Calculated properties

formula, symmetry, case, method, remark, result, experimental value
intermetallic Mg12PdIn3, #123, -, SCAN+rVV10, -, ΔEf -0.22 eV/atom, -
intermetallic Sc5Al3 (100) surface, #139, 8.7 Å thick, DFT-LDA, -, vacuum work function 3.53 eV, -
Sb2OSSe, #12, -, MS-B86bl, -, electron effective mass 0.27 m_e, -
Sr2PtZn3Ga4, P-4m2, "neutral Sr vacancy, 30-atom cell", rVV10, -, density of states N(E) averaged over approximately EF ± 0.4 eV 0.442 states/eV per atom, -
intermetallic RhCoPt2 (11-20) surface, #166, 5.4 Å thick, hybrid DFT (HSE06), doubtful: it includes the strain energy of another functional's geometry, surface energy 1.98 J/m2, -
intermetallic ZrNb5Ir2, #115, -, hybrid DFT (HSE06), -, density of states N(E) averaged over approximately EF ± 0.4 eV 0.408 states/eV per atom, -
Y3AlN, Pm-3m, "Ga substituting for Al, 1 in 7", DFT (r2SCAN), -, density of states N(E) averaged over approximately EF ± 0.4 eV 0.380 states/eV per atom, -
Sc6As2S (010) surface, #12, 5.6 Å thick, BEEF-vdW, doubtful: it includes the strain energy of another functional's geometry, surface energy 1.36 J/m2, -
cobalt copper oxide (CoCuO3), #148, "(11-20)-oriented surface, 4.8 Å thick", DFT (PBEsol), doubtful, surface energy 1.10 J/m2, -
Ti6O, C2/m, "Bi substituting for Ti, 1 in 24", DFT (r2SCAN), -, density of states N(E) averaged over approximately EF ± 0.4 eV 0.892 states/eV per atom, -
magnesium cadmium telluride (MgCd4Te5), #160, "Br substitutional on Te (site 4 of 5), 1 out of 20", DFT (PBEsol), -, computed largest energy gap near the Fermi level 0.674 eV; computed E_LUMO − E_HOMO 0.000 eV, -
strontium platinum germanide (SrPtGe), #198, "(001)-oriented surface, 9.9 Å thick", MS1, -, density of states N(E) averaged over approximately EF ± 0.2 eV 0.485 states/eV per atom, -
intermetallic CoAgAl2 (100) surface, #119, 5.5 Å thick, DFT-LDA, doubtful: it includes the strain energy of another functional's geometry, surface energy 1.86 J/m2, -
cobalt aluminum fluoride (CoAl2F9), #164, "neutral vacant Al site, 36-atom simulation cell", hybrid DFT (HSE06), -, density of states N(E) averaged over approximately EF ± 0.4 eV 0.097 states/eV per atom; spin polarization near the Fermi level -99.97 %; net spin magnetization integrated over the cell 15 Bohr magnetons; largest local magnetic moment (spin contribution) 3.459 Bohr magnetons, -
nickel bismuth selenide (Ni3Bi2Se2), #199, "neutral Ni antisite on the Se site, 28-atom supercell, elemental reference states", DFT-LDA, doubtful: it includes the strain energy of another functional's geometry, defect formation energy 2.75 eV, -
intermetallic LiCaBi (100) surface, #62, 3.8 Å thick, rMS-RPBEl, -, VBM depth below vacuum 2.83 eV, -
Heusler MnRu2Sb, -, "Cr substitutional on Mn, 1 out of 8", PBEsol+DMFT, -, largest paramagnetic-state d-shell local moment at long times 3.689 Bohr magnetons; largest instantaneous d-shell magnetic moment 3.823 Bohr magnetons, -
zirconium manganese germanide (ZrMnGe2), #129, "Zn substitutional on Mn, 1 out of 8", hybrid DFT (HSE06), -, substitutional energy 0.08 eV, -
intermetallic Ta4NbV2, #11, -, DFT (r2SCAN), -, density of states N(E) averaged over approximately EF ± 0.4 eV 1.362 states/eV per atom, -
Sc8C2O (110) surface, #12, 5.6 Å thick, DFT (PBEsol), -, vacuum work function 3.07 eV, -
In2TeSe, #164, -, rev-vdW-DF2, -, ΔEf -0.38 eV/atom, -
nickel bismuth selenide (NiBiSe), #198, "(001)-oriented surface, 12.3 Å thick", PET-OMat-S (machine-learned potential), -, surface energy 0.39 J/m2, -
beryllium zinc telluride (BeZn3Te4), #121, "Bi substitutional on Te, 1 out of 16", DFT (r2SCAN), -, substitutional energy 2.10 eV, -
calcium scandium oxide (Ca2ScO3), -, "(001)-oriented film, ~10 Å slab cut parallel to the {110} planes of the cubic parent structure", DFT (r2SCAN), -, vacuum work function 3.41 eV, -
CsCl-type ruthenium monosilicide, -, "Pb substitutional on Si, 1 out of 16", DFT-LDA, doubtful: it includes the strain energy of another functional's geometry, substitutional energy 3.84 eV, -
cooperite (platinum(II) sulfide), -, "Ge substitutional on S, 1 out of 16", hybrid DFT (HSE06), -, computed largest energy gap near the Fermi level 0.582 eV; computed E_LUMO − E_HOMO 0.477 eV; net spin magnetization integrated over the cell 2 Bohr magnetons; largest local magnetic moment (spin contribution) 0.267 Bohr magnetons, "undoped PtS (tetragonal, B17, P42/mmc): optical gap 0.8 eV (polycrystal)"
intermetallic Au8Ag3 (100) surface, #12, 13.2 Å thick, r2SCAN+SOC, doubtful: it includes the strain energy of another functional's geometry, surface energy 1.15 J/m2, -
scandium nickel antimonide (ScNi2Sb), #225, -, DFT (r2SCAN), -, density of states N(E) averaged over approximately EF ± 0.2 eV 0.437 states/eV per atom; avg. Fermi velocity vF 3.862 10⁵ m/s, -
zirconium molybdenum silicide (Zr2MoSi2), #127, "neutral vacant Zr site, 30-atom simulation cell", MS-PBEl, -, density of states N(E) averaged over approximately EF ± 0.4 eV 0.474 states/eV per atom, -
intermetallic Cu4Zn8Sn, #12, "Hg substitutional on Zn (14-fold site), 1 out of 16", r2SCAN+SOC, -, density of states N(E) averaged over approximately EF ± 0.4 eV 0.283 states/eV per atom, -
YB4, P4/mbm, "Al substituting for B (site 1 of 3), 1 in 32", DFT-LDA, doubtful: it includes the strain energy of another functional's geometry, substitutional energy 5.32 eV, -
intermetallic SrAu2Ga, #194, -, mBEEF, -, density of states N(E) averaged over approximately EF ± 0.4 eV 0.433 states/eV per atom, -